First-principles data

According to r2SCAN, the (010) surface of BaMg5Ga3 (Cmcm) has a surface energy of 0.70 J/m2. At the perturbation theory (r²SCAN) level, defect chalcopyrite cadmium indium telluride shows an electronic permittivity, as AMSET was given it of 8.5. According to r²SCAN0, SrSm2Al2O7 (I4/mmm) has an energy of formation of -3.61 eV/atom. According to r²SCAN+rVV10, Pb3CdSe4 (lead cadmium selenide) (Cmmm) has an energy of formation of -0.64 eV/atom.